DFT results

PET-OMat-S (machine-learned potential) predicts that the (010) surface plane of orthorhombic VRh₂ [Pnma, #62] (8.1 Å film) has a surface energy of 2.23 J/m². vdW-DF2 gives the Ni_Zn defect (site 4 of 5) in orthorhombic Sr₂PtZn₇ [C222, #21] (1 in 21) a density of states within about 0.4 eV of the Fermi level of 0.480 states/eV per atom. DFT (PBEsol) predicts that the P_O defect (2-fold site) in orthorhombic Ca₂Sb₂O₇ (calcium pyroantimonate) [Imma, #74] (1 in 28) has a net spin moment of the cell of 1 μB and a largest spin moment on one atom of 0.437 μB. BLYP gives tetragonal MgYSn₂ [I4̄2m, #121] a density of states within about 0.4 eV of the Fermi level of 0.290 states/eV per atom. DFT (PBEsol) gives the (010) surface plane of monoclinic K₂BF₆ [Cm, #8] (5.2 Å film) a surface energy of 0.10 J/m². r2SCAN meta-GGA predicts that the Al_Hg defect (site 1 of 2) in monoclinic Hg₃ZrSe₂Br₆ [P2₁/c, #14] (8.33% Al) has a lattice constant a of 7.174 Å, a lattice constant b of 7.769 Å, a lattice constant c of 13.55 Å and a change in volume per atom of 0.979 %. HSE06 hybrid DFT predicts that Au substituting for Pd (site 2 of 3) in Ba2Pd4ZnAs3 [P-4m2] (1 in 16) has a density of states within about 0.4 eV of the Fermi level of 0.363 states/eV per atom. MGGAC predicts that trigonal Nb₂V₂CN₃ [P3m1, #156] has a density of states within about 0.4 eV of the Fermi level of 0.378 states/eV per atom. DFT (PBEsol) gives the In_Po defect in cubic Cs₂PoBr₆ [Fm3̄m, #225] (1 in 4) (remark: doubtful: the moment doesn't fit the electron count, so bands are partly filled on this k-mesh) a net spin moment of the cell of 0.520 μB and a largest spin moment on one atom of 0.051 μB. DD-RSH-CAM gives Bi substituting for Se (site 1 of 6) in MgCd2Se3 [P1] (1 in 12) (remark: doubtful) a calculated widest gap near the Fermi level of 0.304 eV and a net spin moment of the cell of 1 μB. DFT (PBEsol) predicts that the (112̄0) surface plane of trigonal NiCu₅ [P3̄m1, #164] (6.3 Å film) has a net magnetic moment of 0.05 μB per atom. DFT-LDA gives Mo substituting for W in WNi4 [I4/m] (25% Mo) a density of states within about 0.4 eV of the Fermi level of 1.005 states/eV per atom. r2SCAN meta-GGA gives hexagonal YCuPb [P6₃mc, #186] a density of states within about 0.2 eV of the Fermi level of 0.143 states/eV per atom. DFT (PBEsol) predicts that the (101̄0) surface plane of hexagonal YScPt [P6̄2m, #189] (18.3 Å film) has a density of states within about 0.2 eV of the Fermi level of 1.142 states/eV per atom. HSE06 hybrid DFT gives an atomically thin sheet of Sn₃TeSe₈ a calculated widest gap near the Fermi level of 0.878 eV and a calculated gap between filled and empty levels of 0.878 eV. r2SCAN meta-GGA predicts that a neutral P-on-Te antisite (site 2 of 2) in La8P3NTe4 [R-3m] (32-atom cell) has a mean outward shift of the defect site's first shell of neighbours of -0.178 Å and a largest shift of a host atom of 0.197 Å. DFT (PBEsol) gives the (101̄0) surface plane of C14 CeOs₂ (9.2 Å film) a surface energy of 2.30 J/m². r2SCAN meta-GGA predicts that the Sb_As defect in trigonal Sc₃AsS₂ [P3̄m1, #164] (1 in 4) has a density of states within about 0.4 eV of the Fermi level of 0.442 states/eV per atom. DFT (PBEsol) gives monoclinic Sn₃Si₄C₃ [Cm, #8] a density of states within about 0.4 eV of the Fermi level of 0.189 states/eV per atom. WC predicts that rhombohedral ordered Ta₀.₅Nb₀.₅C [R3̄m, #166] has a density of states within about 0.4 eV of the Fermi level of 0.352 states/eV per atom. HSE12 predicts that Pd9AgBi2 [P4/mmm] has a density of states within about 0.4 eV of the Fermi level of 0.299 states/eV per atom. DFT (PBEsol) gives Sr2Cu [C2/m] a formation energy of -0.04 eV per atom. HSE06 hybrid DFT predicts that rhombohedral KBiTe₂ [R3̄m, #166] has a calculated smallest direct gap of 1.849 eV. HSE06 hybrid DFT predicts that the Zn_Ge defect (5-fold site) in orthorhombic La₂ScRh₄Ge₃ [C222, #21] (1 in 9) (remark: doubtful: this method may have relaxed the cell to another structure than the given one) has a substitution energy of 1.20 eV.